Computed values

LC-ωPBE-D3(BJ)/SMD//B3LYP-D4 with no outer waters gives the aqueous conversion of [RuO3(OH)2]²⁻ (trigonal bipyramidal, triplet) to [RuO3(OH)2]²⁻ (trigonal bipyramidal, singlet) (remark: not checked against measurements) a ΔG°(25 °C) of 69.9 kJ/mol.
DD-RSH-CAM predicts that interstitial Ti in 4H-SiC [P63mc] (remark: a lower state may be missing; this method missed its lab check on levels) has a zero-phonon line for hole capture in charge state +1 of 2.08 eV, a lattice relaxation energy for hole capture by the +1 charge state of 0.32 eV, an average vibrational quantum for hole capture by a center of charge +1 of 92 meV, a lower limit on the Huang–Rhys factor for hole capture by a center of charge +1 of 3.5, a ΔE<sub>b</sub> (classical, nonradiative hole capture, q = +1) of 2.37 eV and a vertical emission energy for radiative hole capture by the +1 state of 1.75 eV.
r2SCAN-D4//ωB97X-D3(BJ) predicts that the gas-phase dissociative electron attachment e⁻ + HfCl3(OSiMe3) → HfCl3 + OSiMe3⁻ (remark: not checked against measurements) has a 0 K thermochemical threshold energy of 3.25 eV.
r2SCAN+rVV10 gives layered hexagonal (held flat) AlN with Mg on 8.33% of the cation sites and O on 8.33% of the anion sites (stress-free, one quasi-random Al44Mg4N44O4 cell) (remark: not checked against measurements) a cell parameter a of 3.303 Å and a lattice constant c of 4.151 Å.
HSE gives an O vacancy near the interface of HfO<sub>2</sub>/SiO<sub>2</sub> on the Si(001) substrate (in a-SiO<sub>2</sub>, 2.2 Å from the Si(001)/SiO<sub>2</sub> interface (top Si face, interface 1), site bonded to 2 Si) (remark: one site in one model; one charge is only metastable; not converged with the cell's size; this method missed its lab check; includes rebonding) a configuration coordinate displacement ΔQ for the +2/0 transition of 10.6 amu^½ Å.
RPBE-D3//r2SCAN+rVV10 predicts that NH2 adsorbed on bare Cu2O(111) (coverage 0.81 per nm², intact) (remark: not checked against measurements; distant slab atoms move, so it may depend on the cell's size; the surface is metastable, as it has a lower form) has an adsorption energy E<sub>ads</sub> (negative = exothermic) of -2.70 eV.
ωB97M-V//PBE0-D3(BJ) gives the gas-phase reaction ZnMe(iBu) → ZnMe + iBu (remark: this method missed its lab check) a BDE at 298 K of 291.9 kJ/mol, a reaction Gibbs free energy at 298 K and 1 bar of 242 kJ/mol, a reaction Gibbs free energy at 500 K and 1 bar of 206 kJ/mol and a reaction Gibbs free energy at 700 K and 1 bar of 169 kJ/mol.
r²SCAN predicts that an oxygen divacancy in alpha-Al<sub>2</sub>O<sub>3</sub> [R-3c, rhombohedral] (net charge -2 e) (remark: leaves out electrons in basins with no nucleus) has an average Bader charge of 2 Al atoms 1.2 Å from the defect center of 1.95 e, an average Bader charge of 2 O atoms 2.3 Å from the defect center of -1.69 e, an average Bader charge of 2 O atoms 2.5 Å from the defect center of -1.69 e, an average Bader charge of 2 Al atoms 2.7 Å from the defect center of 2.44 e, an average Bader charge of 2 O atoms 3.0 Å from the defect center of -1.66 e and an average Bader charge of 2 Al atoms 3.1 Å from the defect center of 1.28 e.
r2SCAN+rVV10 gives sphalerite-structure AlN:(Zn,Si) with 4.17 at.% Zn and 4.17 at.% Si relative to all cations (relaxed lattice parameters and positions (zero stress), one Al<sub>44</sub>Zn<sub>2</sub>Si<sub>2</sub>N<sub>48</sub> SQS, no configurational averaging) an effective coordination number around Al of 4.0, an average length of bonds to Al of 1.888 Å, an effective coordination number around Si of 4.0, an average length of bonds to Si of 1.773 Å, an effective coordination number around Zn of 4.0 and an average length of bonds to Zn of 2.009 Å.
transition-state theory on RPBE//r2SCAN+rVV10 predicts that the reaction SiH2Cl2(g) → SiHCl2* + H* (dissociative adsorption; SiHCl2 goes to the Si atom and H to the Ge atom) at the two atoms of one dimer (bare Si and bare Ge) on clean Si<sub>0.5</sub>Ge<sub>0.5</sub>(001)-(2×1) strained to Si (−2.0%) (2.36 nm² surface cell) (remark: r2SCAN+rVV10 missed its lab check on barriers; one random arrangement of the alloy) has a lg(r/s⁻¹) per free surface site, gas → TS, 1 Torr, 400 °C of -3.8, a lg(r/s⁻¹) per free surface site, gas → TS, 1 Torr, 600 °C of -2.6, a lg(r/s⁻¹) per free surface site, gas → TS, 1 Torr, 800 °C of -1.8 and a lg(r/s⁻¹) per free surface site, gas → TS, 1 Torr, 1000 °C of -1.2.
LAK on r2SCAN geometries predicts that an O atom (bonded to 1 Ga and 2 Zn; 3.10 Å from the defect) at interstitial H (charge -1; as a hydroxyl; nearest metals Ga at 2.4 Å, Zn at 2.5 Å, Zn at 2.6 Å, Zn at 2.7 Å and Ga at 2.9 Å) in amorphous phase of In-Ga-Zn-O with 1:3:6 cation stoichiometry (remark: such values missed their lab check; a learned potential made the glass; metals trap two of the electrons, and in HSE06 such forms are almost never as stable as charge +1; includes a lasting rearrangement of the glass; the sign means little, as η is near 1) has a ¹⁷O quadrupole coupling constant (C_Q) of 4.00 MHz.
HSE gives an O vacancy with 2 Al in place of Zr and Hf beside it near the interface of orthorhombic Hf0.5Zr0.5O2(100) on amorphous SiO2 (orthorhombic Hf<sub>0.5</sub>Zr<sub>0.5</sub>O<sub>2</sub> side, distance to interface 1 = 0.7 Å) (remark: one site in one model; a hybrid's energy for a metal is a doubtful reference; not checked against measurements) a passivation reaction energy (negative if exothermic) exchanging atoms with fcc Al, hcp Zr and hcp Hf (Fermi level at mid-gap of orthorhombic Hf0.5Zr0.5O2) of 4.03 eV.
r2SCAN+rVV10 gives the etch step (*Si)(*SiH)2SiF + HF(g) + NH3(g) → (*Si)(*SiH)SiF2 + *SiH2 + NH3(g) (HF breaking the Si-Si chain bond, with NH3 as the proton's relay) on Si(110), with one H on each top Si atom (1.25 nm² cell) (remark: its k-points omit Γ, so the gap may be too wide) a highest occupied orbital energy of the initial slab on the absolute vacuum scale of -5.45 eV, a LUMO level of the slab before the etch step (E<sub>vac</sub> = 0) of -3.37 eV, a highest occupied orbital energy ε<sub>HOMO</sub> of the slab relative to E<sub>vac</sub> (post-step, any volatile product removed) of -5.50 eV and a lowest unoccupied eigenvalue of the reacted slab, referenced to the vacuum level, with no gas-phase products present of -3.45 eV.
DD-RSH-CAM predicts that an interstitial copper atom in cubic BAs (remark: a lower state may be missing; this method missed its lab check) has a most positive stable charge state of 1 e and a lowest stable defect charge state of 0.00 e.
optB88-vdW//rev-vdW-DF2 gives the dissociation of adsorbed RuH<sub>2</sub>(PF<sub>3</sub>) into adsorbed RuH(PF<sub>3</sub>) and adsorbed H on the Ru/Si-terminated (110) surface of CsCl-type RuSi (remark: the same calculation in rev-vdW-DF2 missed its lab check) an E<sub>a</sub> from the adsorbed reactant of 0.52 eV.
PBE0-D3(BJ)//ωB97X-D3(BJ) predicts that the vapor-phase exchange reaction of MoF<sub>6</sub> with SiH<sub>3</sub>N(CH<sub>3</sub>)<sub>2</sub> yielding Mo(N(CH<sub>3</sub>)<sub>2</sub>)F<sub>5</sub> and SiH<sub>3</sub>F (remark: not checked against measurements) has an enthalpic barrier at 298 K from infinitely separated reactants along the singlet reaction path of 4.0 kJ/mol.